{"compound": "LaVO4", "space_group": "I41/a", "method": "r²SCAN", "formation energy [eV per atom]": -3.3}
{"compound": "Ir2PtNi", "space_group": "Pmmm", "method": "PBEsol", "formation energy [eV per atom]": 0.1}
{"compound": "ScPtPdIn", "space_group": "F-43m", "method": "r²SCAN", "formation energy [eV per atom]": -1.0}
{"compound": "Sr2WAlO6", "space_group": "Fm-3m", "method": "PBEsol", "formation energy [eV per atom]": -2.8}
{"compound": "Na2Be2SbAs", "space_group": "P-6m2", "system": "1/1 SL", "method": "PET-MAD-S 1.6 (machine-learned potential)", "formation energy [eV per atom]": -0.4}
{"compound": "Hf4Ru", "space_group": "I4/m", "method": "r2SCAN+SOC", "remark": "doubtful: it includes the strain energy of another functional's geometry", "formation energy [eV per atom]": -0.3}
{"compound": "D022-Mn3Ga", "method": "r²SCAN", "formation energy [eV per atom]": -0.2}
{"compound": "Rh2Ga2Ge", "space_group": "P-3m1", "method": "vdW-DF3-opt2", "formation energy [eV per atom]": -0.4}
{"compound": "NaGeH3", "space_group": "R3m", "method": "r²SCAN", "formation energy [eV per atom]": 0.0}
{"compound": "Ti2MoSn", "space_group": "Cmcm", "method": "PBEsol", "formation energy [eV per atom]": -0.4}
{"compound": "Ta2VCo2Ni", "space_group": "C2/m", "method": "PBEsol", "formation energy [eV per atom]": -0.3}
{"compound": "Ti4WCo5", "space_group": "P4/mmm", "method": "MS-B86bl", "remark": "doubtful: it includes the strain energy of another functional's geometry", "formation energy [eV per atom]": -0.3}
{"compound": "HfZr5N6", "space_group": "P-6m2", "method": "LDA", "remark": "doubtful: it includes the strain energy of another functional's geometry", "formation energy [eV per atom]": -2.4}
{"compound": "Cs2NaTa3O9", "space_group": "P-3m1", "method": "r2SCAN+D3(BJ)-ATM", "formation energy [eV per atom]": -2.7}
{"compound": "Pt2CuAl5", "space_group": "Pm", "method": "BEEF-vdW", "formation energy [eV per atom]": -0.5}
{"compound": "InGaSb2", "space_group": "P4/nmm", "method": "HSE06", "formation energy [eV per atom]": 0.0}